Computed values

## MoTaHf4Zr2Ge4 (I4mm, no. 107)
PET-OMAD-S (machine-learned potential) results
ΔHf: -0.40 eV/atom

## Sn3In3Ni4Sb2 (R3m, no. 160)
MACE-MPA-0 (machine-learned potential) results
ΔHf: -0.16 eV/atom

## ZnAu2PdY4 (R-3m, no. 166), +1% uniaxial strain along [11-20]
GGA-PBEsol results
DOS within ~0.2 eV of EF: 0.607 states/eV per atom
energy difference ΔE with respect to the unstrained lattice: 0.600 meV atom⁻¹
axial stress under uniaxial loading (tensile positive): 0.887 GPa

## MgCaLi2F6 (R3, no. 146)
SevenNet-l3i5 (machine-learned potential) results
remark: without LO-TO splitting
highest Γ-point phonon frequency: 433 1/cm

## Zn2PbSrCl8 (I-4, no. 82)
r2SCAN meta-GGA results
volume per atom: 25.4 Å³/atom

## VPd3 (P63/mmc), +1.5% biaxial strain in the (0001) plane
r2SCAN meta-GGA results
remark: doubtful
orbital contribution to the magnetic moment of the most magnetic element: 0.011 μB
energy difference ΔE with respect to the unstrained lattice: 5.551 meV atom⁻¹
average of the two in-plane principal stresses (tension taken as positive): 3.367 GPa

## Be3Pb3S2Se4 (Cm, no. 8), +1.5% uniaxial strain along [010], other dimensions held
GGA-PBEsol results
remark: doubtful
average electron effective mass: 0.78 m₀

## BTO (I4/m, no. 87)
r2SCAN meta-GGA results
a-axis length: 12.60 angstrom
lattice parameter c: 3.847 angstrom
density ρ: 5.073 g/cm^3
⟨dNN⟩: 1.978 angstrom
experimental value: BaTiO3 (P4mm): density 6 g/cm³ (300 K)

## Sc2ZnSb4 (P-4m2), -1.6% biaxial strain in the (001) plane
r2SCAN meta-GGA results
volume per atom: 24.1 Å³/atom

## Y6CdMgSi4 (P4/mmm, no. 123)
GGA-PBEsol results
remark: without LO-TO splitting
highest Γ-point phonon frequency: 232 1/cm

## Fe2Co5Ni (I4/mmm), -3% uniaxial strain along [001], other dimensions held
r2SCAN meta-GGA results
calculated Eg: 0.00 eV

## ZnAuAgSiTe4 (I-4, no. 82)
MN15 results
calculated Eg: 1.72 eV